{"formula": "CaSc₃Pt₄ intermetallic", "sg": "P4/mmm, no. 123", "xc": "r2SCAN", "optical dielectric constant (real part, 633 nm)": -7.5, "imaginary relative permittivity (2nk) at 633 nm": 8.9}
{"formula": "lanthanum rhodium phosphide (LaRh₅P₂)", "sg": "Immm, no. 71", "xc": "r2SCAN", "optical dielectric constant (real part, 633 nm)": -0.02, "imaginary relative permittivity (2nk) at 633 nm": 24}
{"formula": "MgCuSn intermetallic", "sg": "F-43m, no. 216", "xc": "r2SCAN", "optical dielectric constant (real part, 633 nm)": -1.9, "imaginary relative permittivity (2nk) at 633 nm": 1.7}
{"formula": "Y3Rh2Si4", "sg": "C2/m", "xc": "r2SCAN", "optical dielectric constant (real part, 633 nm)": 2.5, "imaginary relative permittivity (2nk) at 633 nm": 16}
{"formula": "PdAg₆Au intermetallic", "sg": "P-6m2, no. 187", "xc": "r2SCAN", "optical dielectric constant (real part, 633 nm)": -12, "imaginary relative permittivity (2nk) at 633 nm": 7.7}
{"formula": "Zr3RhS", "sg": "Cmcm", "xc": "r2SCAN", "optical dielectric constant (real part, 633 nm)": -1.6, "imaginary relative permittivity (2nk) at 633 nm": 21}
{"formula": "LaNi₆Cu₆ intermetallic", "sg": "Immm, no. 71", "xc": "r2SCAN", "optical dielectric constant (real part, 633 nm)": -3.9, "imaginary relative permittivity (2nk) at 633 nm": 20}
{"formula": "BaCu₂Au₉ intermetallic", "sg": "I4₁/amd, no. 141", "xc": "r2SCAN", "optical dielectric constant (real part, 633 nm)": -10, "imaginary relative permittivity (2nk) at 633 nm": 8.5}